First-principles data

Formula  Case  Theory  Remark  Solution energy (taking up bixbyite In2O3 and giving off monoclinic HfO2) [eV per In]  E_vac offset change vs. undoped film (dopant-side face − far face) [eV]
slab model of the monoclinic HfO₂ (-111) surface (P21/c, free-standing, 6 cation layers)  2 Hf of the outermost cation layer replaced by In, with 1 O vacancy, per 44 Å² cell, no adsorbates  PBEsol on r²SCAN+rVV10 geometries  not checked against measurements  0.072  -0.56